First-principles data

Within MACE-MPA-0 (machine-learned potential), β-Cu2HgI4 [I-42m] is found to have an energy of formation of -0.38 eV per atom.
Within r2SCAN+D3(BJ), Zn2CdHg3Te6 [Cm, no. 8] (remark: doubtful: it includes the strain energy of another functional's geometry) is found to have an energy of formation of -0.35 eV per atom.
Within LDA, Nb2Cr2CN [P4mm, no. 99] is found to have an energy of formation of -0.71 eV per atom.
Within PBE+D3, a 2D sheet of Sb2SeTe2 [R3m, no. 160] (1 layer) (remark: doubtful: it includes the strain energy of another functional's geometry) is found to have an energy of formation of -0.09 eV per atom.
Within LDA, Pb3C2Ge [P3m1, no. 156] (remark: doubtful: it includes the strain energy of another functional's geometry) is found to have an energy of formation of 1.25 eV per atom.
Ga5N2Sb2As [C2, no. 5] was studied in MACE-MPA-0 (machine-learned potential), where its energy of formation equals -0.09 eV per atom.
Within PBEsol, a sheet of In2Ga2SeS3 is found to have an energy of formation of -0.55 eV per atom.
Bi2Sb2STe4Se [Cm, no. 8] was studied in rVV10 (remark: doubtful: it includes the strain energy of another functional's geometry), where its energy of formation equals -0.20 eV per atom.
Within PBEsol, AlGa3Sb3Bi [Pmm2, no. 25] is found to have an energy of formation of -0.06 eV per atom.
In the lab, SiO2 (P41212) shows a formation enthalpy of -909.5 kJ/mol, or -3.142 eV/atom (α-cristobalite, 298 K). Within PW91, alpha-cristobalite SiO2 [P41212] (remark: doubtful: it includes the strain energy of another functional's geometry) is found to have an energy of formation of -2.88 eV per atom.
SnGeO4 [I41md] was studied in MACE-MPA-0+D3(BJ) (machine-learned potential), where its energy of formation equals -1.87 eV per atom.
Ce4IrRuFe2Si4 [I-42m, no. 121] was studied in SevenNet-l3i5 (machine-learned potential), where its energy of formation equals -0.71 eV per atom.
Within PBEsol, Zn3CdTe4 [P-43m, no. 215] is found to have an energy of formation of -0.39 eV per atom.
Within PET-OMat-S (machine-learned potential), CoPt3Ni2 [P4/mmm] is found to have an energy of formation of -0.10 eV per atom.
YScN2 [P4/mmm, no. 123] was studied in r2SCAN+rVV10 (remark: doubtful: it includes the strain energy of another functional's geometry), where its energy of formation equals -2.10 eV per atom.
Within r2SCAN, YCu2 [Imma] is found to have an energy of formation of -0.26 eV per atom.
Within MACE-MPA-0 (machine-learned potential), InAlGa2O6 [Cm, no. 8] is found to have an energy of formation of -2.20 eV per atom.
Within RPBE+D3, Si3C2Ge [Imm2, no. 44] (remark: doubtful: it includes the strain energy of another functional's geometry) is found to have an energy of formation of 0.13 eV per atom.
Within SevenNet-l3i5 (machine-learned potential), a 2D sheet of lanthanum tritelluride (LaTe3) [Cmcm, no. 63] (1 layer) (remark: doubtful: it includes the strain energy of another functional's geometry) is found to have an energy of formation of -1.09 eV per atom.
Within PBE, HfTiSi2 [Pmn21] is found to have an energy of formation of -0.79 eV per atom.
InGaP2 [Pmn21] was studied in r2SCAN+D3(BJ) (remark: doubtful: it includes the strain energy of another functional's geometry), where its energy of formation equals -0.42 eV per atom.
Within PET-OMat-S+D3(BJ) (machine-learned potential), sodium thioarsenate (Na3AsS4) [P-42_1c, no. 114] is found to have an energy of formation of -0.89 eV per atom.
Within WC, Be3ZnS2Se2 [R3m, no. 160] (remark: doubtful: it includes the strain energy of another functional's geometry) is found to have an energy of formation of -0.79 eV per atom.
PtPBr [P3m1, no. 156] was studied in PBE+D3(BJ), where its energy of formation equals -0.29 eV per atom.
Within PBE, Sc2Ti2O7 [C2/m, no. 12] (remark: doubtful: it includes the strain energy of another functional's geometry) is found to have an energy of formation of -3.28 eV per atom.
Within r2SCAN, Cu2In2HfSnO8 [Imm2, no. 44] is found to have an energy of formation of -1.76 eV per atom.
SnSSe [P1, no. 1] was studied in PBEsol, where its energy of formation equals -0.29 eV per atom.
When ZrTiO4 (Pbcn) is measured, the formation enthalpy is -2024.1 kJ/mol (298 K). zirconium titanate (ZrTiO4) [I-4m2, no. 119] was studied in SevenNet-l3i5+D3(BJ) (machine-learned potential), where its energy of formation equals -3.17 eV per atom.
Experimentally, PbO (P4/nmm) has a formation enthalpy of -218.99 kJ/mol (α, red, tetragonal, 298.15 K). alpha-lead(II) oxide [P4/nmm, no. 129] was studied in rev-vdW-DF2, where its energy of formation equals -1.24 eV per atom.
Within rev-vdW-DF2, a 2D sheet of WMoS3Se [Cm, no. 8] (1 layer) (remark: doubtful: it includes the strain energy of another functional's geometry) is found to have an energy of formation of -0.84 eV per atom.
Within PBE+rVV10L, WReSe4 [Cm, no. 8] (remark: doubtful: it includes the strain energy of another functional's geometry) is found to have an energy of formation of -0.32 eV per atom.
Within r2SCAN+D3(BJ), a 2D sheet of Sb3GaSe4Te2 [Cm, no. 8] (1 layer) is found to have an energy of formation of -0.20 eV per atom.